Simulation summary

With optB86b-vdW, we obtain for tungsten tin oxide (WSnO4) in #198 a calculated smallest direct gap of 3.606 eV. When it is measured, the band gap is 2.7 eV (β (cubic), direct, approximate).
Calculations on SiN2 in Pa-3 (+2.4% uniaxial strain along [001], other dimensions held) with GGA-PBEsol yield an energy relative to the unstrained cell of 8.958 meV/atom and a uniaxial stress, positive in tension of 16.00 GPa.
Calculations on MnP-type PdSi in #62 (under an applied pressure of 3 GPa) with r²SCAN yield an elastic Debye temperature of 421.5 K.
Calculations on C6Cl4S4 in #14 (+1.2% axial strain in the [001] direction) with DD-r2SCANH yield a calculated smallest direct gap of 3.214 eV.
Calculations on PtN2O2 in #166 (under uniaxial strain of +2.4% in the [1-100] direction, other dimensions fixed) with r2SCAN+D3(BJ) yield an onset of strong absorption (10 per μm) of 2.446 eV, a reflectance at 589 nm of 21.84 %, a refractive index at 589 nm of 2.755, an extinction coefficient at 589 nm of 0.002, a refractive index at 193 nm of 1.453 and an extinction coefficient at 193 nm of 1.077.
With GGA-PBEsol, we obtain for CdSrPBr in #160 a mean electron mass of 0.17 m_e.
With GGA-PBEsol, we obtain for Pd4Ni intermetallic in #166 (ferromagnetic) an energy of formation of 0.03 eV/atom.
Calculations on CrRh2 intermetallic in #139 with HSE yield an energy of formation of 0.28 eV/atom.
With HSE, we obtain for tetragonal perovskite KMnF3 in #140 (+1.5% axial strain in the [001] direction) (remark: not the ground state) a net moment of 1.00 μB/atom.
Calculations on LiMgAu8Zn2Ga4 in #139 (in the LiMgRh8Zn2Ga4 lattice) with TM yield a density of states within about 0.4 eV of the Fermi level of 0.175 states/eV per atom.
With GGA-PBEsol, we obtain for CoSn4 intermetallic in #68 (in the AuSn4 lattice) a density of states within about 0.2 eV of the Fermi level of 0.584 states/eV per atom.
Calculations on manganese iridium oxide (Mn2IrO4) in #74 (ordering with Imma symmetry, 62% of pairs unlike) with BLYP (remark: not the ground state) yield a net moment of 1.04 μB/atom.